[r2SCAN] amorphous Si74H17O9 at 2.351 g/cm³ (remark: a learned potential made the glass): low-frequency dielectric constant = 12.7
[r2SCAN] silicon zirconium oxynitride glass (Zr/(Si+Zr) = 0.21, N/(N+O) = 0.77) (remark: a learned potential made the glass): low-frequency dielectric constant = 10.7
[r2SCAN] silicon yttrium oxynitride glass (Y/(Si+Y) = 0.39, N/(N+O) = 0.27) (remark: a learned potential made the glass): low-frequency dielectric constant = 10.5
[r2SCAN] Sn0.5Al0.37Zn0.13O1.69 glass (remark: a learned potential made the glass): low-frequency dielectric constant = 13.0
[r2SCAN] amorphous Ge88Ta12 oxide (remark: a learned potential made the glass): low-frequency dielectric constant = 6.51
[r2SCAN] zirconium hafnium oxynitride glass (Hf/(Zr+Hf) = 0.46, N/(N+O) = 0.25) (remark: a learned potential made the glass): low-frequency dielectric constant = 24.8
[r2SCAN] silicon aluminum boron oxynitride glass (Al/(Si+Al+B) = 0.38, B/(Si+Al+B) = 0.11, N/(N+O) = 0.41) (remark: a learned potential made the glass): low-frequency dielectric constant = 7.06
[r2SCAN] Zn0.75W0.14Si0.11O1.39 glass (remark: a learned potential made the glass): low-frequency dielectric constant = 11.6
[r2SCAN] Ge0.32Sb0.2Te0.48 glass (remark: a learned potential made the glass): low-frequency dielectric constant = 37.0
[r2SCAN] amorphous Zr83Al11La6 oxide (remark: a learned potential made the glass): low-frequency dielectric constant = 22.8
[r2SCAN] Al0.29Ta0.27Hf0.25Si0.19O1.99 glass (remark: a learned potential made the glass): low-frequency dielectric constant = 11.6
[r2SCAN] silicon magnesium barium oxynitride glass (Mg/(Si+Mg+Ba) = 0.4, Ba/(Si+Mg+Ba) = 0.05, N/(N+O) = 0.42) (remark: a learned potential made the glass): low-frequency dielectric constant = 9.57